Calculated properties

Within r2SCAN+rVV10, Mg-Hf codoped zincblende Al₀.₆₇Sc₀.₃₃N with 2.08% and 2.08% of the cations replaced, respectively (σ = 0, single SQS configuration, Al₃₀Sc₁₆HfMgN₄₈) is found to have a unit-cell volume per cation site of 23.54 Å^3. Within r2SCAN+rVV10, polar o-ZrO₂ with 3.12% of the cations replaced by Sr and 1.56% of the O sites left vacant as compensation ((111) film, biaxial strain ε = +3%, one quasi-random cation arrangement in a Zr₃₁SrO₆₃ cell) is found to have a unit-cell volume per cation site of 35.22 Å^3, a d_polar, anion average, referenced to fluorite sites of 0.228 angstrom and a half the trace of the in-plane stress tensor (tensile positive) of 7.5 GPa. Within r2SCAN+rVV10, wurtzite-structure ZnO with 25% of its cation sites occupied by Ca ((0001) film, biaxial strain ε = -1%, one quasi-random cation arrangement in a Zn₃₆Ca₁₂O₄₈ cell) is found to have a unit-cell volume per cation site of 25.45 Å^3, an axial ratio c/a of 1.582, an average internal parameter u of 0.3867 and a half the trace of the in-plane stress tensor (tensile positive) of -1.3 GPa. Within r2SCAN+rVV10, Pca2_1 ZrO₂:(Ga,Sc) with 3.12% Ga and 3.12% Sc on the cation sublattice and 1.56% charge-compensating V_O on the O sublattice (stress-free, single Zr₃₀GaScO₆₃ special quasirandom structure, lowest-barrier path found without constraints for polarization reversal in 32 formula units) is found to have a transition-state cell volume normalized per cation site of 33.87 Å^3 and a computed Eg (at the transition state) of 4.1 eV. wurtzite-type AlN with indium substituted on 4.17% and lanthanum on 4.17% of the cation sites (σ = 0, single SQS configuration, Al₄₄In₂La₂N₄₈) was studied in r2SCAN+rVV10, where its unit-cell volume per cation site equals 21.85 Å^3, its axial ratio c/a equals 1.602 and its average internal parameter u equals 0.3819. polar orthorhombic ZrO₂ (space group Pca2_1) with 12.5% of the cations replaced by La and 6.25% of the anions replaced by F (cell relaxed to zero stress, single Zr₂₈La₄O₆₀F₄ SQS, all units switched together through Pbcm, oxygen penetrating the cation planes) was studied in r2SCAN+rVV10, where its transition-state cell volume normalized per cation site equals 34.99 Å^3 and its computed Eg (at the transition state) equals 4.2 eV. wurtzite Al₀.₆₇Sc₀.₃₃N with 2.08% Ca on the cation sublattice and 2.08% O on the anion sublattice (zero stress, one Al₃₁Sc₁₆CaN₄₇O SQS supercell, coherent switching path through the planar layered-hexagonal structure) was studied in r2SCAN+rVV10, where its transition-state cell volume normalized per cation site equals 22.23 Å^3, its c/a ratio at the transition state equals 1.291 and its computed Eg (at the transition state) equals 2.1 eV. w-ZnO with 4.17% Sn and 4.17% compensating vacancies on the cation sublattice (σ = 0, single SQS configuration, Zn₄₄Sn₂O₄₈) was studied in r2SCAN+rVV10, where its unit-cell volume per cation site equals 23.48 Å^3, its axial ratio c/a equals 1.570 and its average internal parameter u equals 0.3929. Within r2SCAN+rVV10, polar orthorhombic (Pca21) HfO2 with Ca on 3.12% of the cation sites and compensating vacancies on 1.56% of the O sites (clamped to the polar phase's (111) plane at -3% biaxial strain, in its own lowest orientation, one quasi-random Hf31CaO63 cell) is found to have a unit-cell volume per cation site of 32.17 Å^3 and a half the trace of the in-plane stress tensor (tensile positive) of -13.1 GPa. HfO₂ (Pca2₁) ((001) film, biaxial in-plane strain of -2%) was studied in r2SCAN+rVV10, where its unit-cell volume per cation site equals 32.21 Å^3, its d_polar, anion average, referenced to fluorite sites equals 0.300 angstrom and its half the trace of the in-plane stress tensor (tensile positive) equals -10.7 GPa. wurtzite-type Al₀.₆₇Sc₀.₃₃N with magnesium substituted on 2.08% and titanium on 2.08% of the cation sites (σ = 0, single SQS configuration, Al₃₀Sc₁₆TiMgN₄₈) was studied in r2SCAN+rVV10, where its unit-cell volume per cation site equals 23.15 Å^3, its axial ratio c/a equals 1.523 and its average internal parameter u equals 0.3966. rock salt AlN with Zn on 25% of the cation sites and Ti on 25% of the cation sites (stress-free, one quasi-random Al24Zn12Ti12N48 cell) was studied in r2SCAN+rVV10, where its unit-cell volume per cation site equals 18.06 Å^3. Within r2SCAN+rVV10, Ti-substituted Pca2₁ ZrO₂, 6.25% of cation sites ((111) film, -3% biaxial strain, Zr₃₀Ti₂O₆₄ SQS cell, homogeneous polarization switching with polar and spacer layers interchanged) is found to have a transition-state cell volume normalized per cation site of 33.06 Å^3 and a computed Eg (at the transition state) of 3.4 eV. wurtzite-structure GaN with 8.33% of its cation sites occupied by Y ((0001) film, biaxial strain ε = +1%, one quasi-random cation arrangement in a Ga₄₄Y₄N₄₈ cell) was studied in r2SCAN+rVV10, where its unit-cell volume per cation site equals 23.88 Å^3, its axial ratio c/a equals 1.586, its average internal parameter u equals 0.3825 and its half the trace of the in-plane stress tensor (tensile positive) equals 3.7 GPa. t-phase Hf₀.₅Zr₀.₅O₂ (space group P42/nmc) with 6.25 cation% Si (epitaxial constraint: polar phase (111), biaxial strain +3%, orientation of lowest energy for this phase, 1 SQS, Hf₁₅Zr₁₅Si₂O₆₄) was studied in r2SCAN+rVV10 (remark: the tetragonal cell is distorted, and is tetragonal only on average), where its unit-cell volume per cation site equals 34.09 Å^3 and its half the trace of the in-plane stress tensor (tensile positive) equals 4.5 GPa. w-Al₀.₇₅Sc₀.₂₅N with 12.5% Ti and 4.17% compensating vacancies on the cation sublattice (zero stress, one Al₂₈Sc₁₂Ti₆N₄₈ SQS supercell, coherent switching path through the planar layered-hexagonal structure) was studied in r2SCAN+rVV10, where its transition-state cell volume normalized per cation site equals 21.97 Å^3, its c/a ratio at the transition state equals 1.317 and its computed Eg (at the transition state) equals 1.9 eV. Within r2SCAN+rVV10, polar o-HfO₂ with 6.25% of the cations replaced by Al and 1.56% of the O sites left vacant as compensation (film orientation (111), 0% biaxial strain, single quasi-random Hf₃₀Al₂O₆₃ supercell, lowest unconstrained path located for switching 32 formula units) is found to have a transition-state cell volume normalized per cation site of 33.16 Å^3 and a computed Eg (at the transition state) of 4.3 eV. Within r2SCAN+rVV10, polar orthorhombic (Pca21) ZrO2 with Ge on 6.25% of the cation sites ((001) film at -1% biaxial strain, one quasi-random Zr30Ge2O64 cell) is found to have a unit-cell volume per cation site of 33.37 Å^3, a d_polar, anion average, referenced to fluorite sites of 0.247 angstrom and a half the trace of the in-plane stress tensor (tensile positive) of -4.1 GPa. polar orthorhombic (Pca21) ZrO₂ with Gd on 12.5% of the cation sites and Nb on 12.5% of the cation sites (zero stress, single Zr₂₄Gd₄Nb₄O₆₄ SQS, homogeneous polarization switching via the tetragonal phase) was studied in r2SCAN+rVV10 (remark: 4f levels left out), where its transition-state cell volume normalized per cation site equals 34.59 Å^3 and its computed Eg (at the transition state) equals 3.6 eV. Within r2SCAN+rVV10, P42/nmc tetragonal Hf₀.₅Zr₀.₅O₂, Eu on 6.25% of cation sites, compensating O vacancies on 1.56% of O sites (σ = 0, single SQS configuration, Hf₁₅Zr₁₅Eu₂O₆₃) is found to have a unit-cell volume per cation site of 33.69 Å^3. Within r2SCAN+rVV10, t-phase ZrO₂ (space group P42/nmc) with 37.5 cation% Sn (σ = 0, single SQS configuration, Zr₂₀Sn₁₂O₆₄) is found to have a unit-cell volume per cation site of 34.40 Å^3. Within r2SCAN+rVV10, Lu/Nb co-doped orthorhombic Pbcn HfO₂ with 3.12% Lu and 3.12% Nb on the cation sites (σ = 0, single SQS configuration, Hf₃₀LuNbO₆₄) is found to have a unit-cell volume per cation site of 36.48 Å^3. Within r2SCAN+rVV10, W-doped polar orthorhombic (Pca2_1) HfO₂ with W on 6.25% of the cation sites and compensating vacancies on 3.12% of the cation sites (σ = 0, single SQS configuration, Hf₂₉W₂O₆₄) is found to have a unit-cell volume per cation site of 32.90 Å^3 and a d_polar, anion average, referenced to fluorite sites of 0.296 angstrom. Within r2SCAN+rVV10, non-polar orthorhombic (Pbcn) HfO2 with Ca on 3.12% of the cation sites, compensating vacancies on 1.56% of the O sites and uncompensated vacancies on 1.56% of the O sites (σ = 0, single SQS configuration, Hf₃₁CaO₆₂) is found to have a unit-cell volume per cation site of 36.33 Å^3.